First-principles data

We ran HSE06 on a Ca$_{Hf}$-Y$_{Hf}$ pair in monoclinic HfO$_{2}$ (remark: the host may rearrange around Ca_Hf–Y_Hf(-1)) and found that its net magnetic moment of the defect with charge -1 is 0 μ_B.